crystal; symmetry; functional; remark; formation energy [eV per atom]
orthorhombic HfZr2PtAu2Al3; Amm2; rSCAN; doubtful: it includes the strain energy of another functional's geometry; -0.9
orthorhombic Ta3W2Al6; Cmmm; LAK; doubtful: it includes the strain energy of another functional's geometry; -0.1
rhombohedral TaNb2N3; R32; TM; -; -1.3
monoclinic Hf3Mo4N7; C2/m; LDA; doubtful: it includes the strain energy of another functional's geometry; -1.5
orthorhombic Ti3NbCN3; Amm2; WC; doubtful: it includes the strain energy of another functional's geometry; -1.7
Y3Si7; Cmmm; PET-MAD-S 1.6 (machine-learned potential); -; -0.4
monoclinic GeSiO4; Cc; MACE-MPA-0 (machine-learned potential); -; -2.4
orthorhombic Fe5Pt6Mn; Cmmm; PBEsol; -; -0.2
orthorhombic MnRu8Pt2Pd; Amm2; MACE-MPA-0 (machine-learned potential); not the ground state; 0.1
NiWP2; P63/mmc; LDA; -; -0.6
Sr2SO; Pmma; r2SCAN; -; -2.5
rhombohedral Au3NbSeTe3; R3m; MACE-MPA-0+D3(BJ) (machine-learned potential); -; -0.2
tetragonal BaAg2SbSi; I4mm; PET-OMat-S (machine-learned potential); -; -0.4
monoclinic Pd4In3Sn3; Pm; PET-OMat-S (machine-learned potential); -; -0.4
orthorhombic ZnIn2O4; Cmcm; SevenNet-0 (machine-learned potential); -; -1.4
monoclinic Mg2LaNbO6; C2/m; PBEsol; -; -2.8
A15 Cr3Ru; Pm-3n; SCAN; -; 0.1
SrSiTaVO8; P3; mBEEF; -; -2.9
tetragonal NdSb2O4Cl; P4/mmm; N12; -; -2.0
tetragonal AgZnVO4; I-4; MS-B86bl; -; -1.5
orthorhombic Sn3S2Te; Immm; PET-OMAD-S (machine-learned potential); -; -0.4
rhombohedral Al5CuSe6S2; R3m; r2SCAN; -; -1.0
hexagonal Li2NbVTe4; P-6m2; HSE06; doubtful: it includes the strain energy of another functional's geometry; -0.7
tetragonal Sr2Pt3CuSn4; P-4m2; PET-OMat-S (machine-learned potential); -; -0.7